First-principles data

compound & symmetry & theory & bulk modulus [GPa] \\
\hline
RbBaVS4 & P21/m & r2SCAN+rVV10 & 19 \\